At the HSEsol level, HfCo2NiSi5 [P3m1, #156] shows a DOS within ~0.4 eV of EF of 0.274 states/eV per atom.

At the vdW-DF2 level, substitutional Ag on the Ti site (Ag(Ti)) in Zr3Ti3NiSb2 [P31m, #157] (site fraction 1/9) shows a DOS within ~0.4 eV of EF of 0.976 states/eV per atom.

According to TM, the (010) surface of BaCu2Al [Pmmn, #59] (6.9-Å-thick slab) has a calculated VBM–CBM gap of 0.00 eV.

According to HSEsol, the (110) surface of Ni3Te2Se4 [C2/m, #12] (10.8-Å-thick slab) (remark: doubtful: it includes the strain energy of another functional's geometry) has a surface energy γ of 0.83 J m-2.

At the GFN1-xTB (tight binding) level, neutral F in an interstitial position (F(i)) in Nb2WMoSe8 [P-6m2, #187] (simulation box of 36 atoms) shows a DOS within ~0.4 eV of EF of 0.483 states/eV per atom.

At the GAM level, Zr2Pd3PtSi4 [C222, #21] (remark: doubtful: it includes the strain energy of another functional's geometry) shows a formation energy from the elements of -0.83 eV per atom.

According to r²SCAN, substitutional In on the Zr site (In(Zr)) in ZrSiC2 [P3m1, #156] (site fraction 1/9) has a substitution energy of 3.04 eV.

At the r²SCAN level, Co substituting for Fe in a sheet of FeNiTe (1 in 8) (remark: doubtful) shows an electron work function of 4.13 eV.

At the HSE level, the (101) surface of RhPd5 [P4/mmm, #123] (5.3-Å-thick slab) shows a DOS within ~0.2 eV of EF of 0.946 states/eV per atom.

According to GGA-PBEsol, Nb2SnPb3 [Fdd2, #43] has a bulk modulus K of 97 GPa.

According to rVV10, a 2D sheet of Ta2CrSe6 [C2/m, #12] (1-layer) has an electron work function of 4.99 eV.

According to r2SCAN+rVV10, a neutral La vacancy in LiLa2SbO6 [P21/c] (40-atom cell, from the pure elements) has a ΔEf of 14.27 eV.

At the GGA-PBEsol level, Sn substituting for In (next to 2 P and 2 Sb) in In5P2AsSb2 [I-4m2] (1 in 25) shows a calculated E_LUMO − E_HOMO of 0.000 eV.

At the r²SCAN level, substitutional Mo on the Ta site (Mo(Ta)) in L12 TaCo3 (site fraction 1/8) shows a substitution energy of 0.97 eV.

According to HSE, the (100) surface of Sr2IrNiO6 [I4/m, #87] (8.2-Å-thick slab) has a largest local magnetic moment (spin contribution) of 1.711 μB.

According to PBEsol+D3, MgCdZnSe3 [Imm2, #44] has an electron effective mass of 0.11 m₀.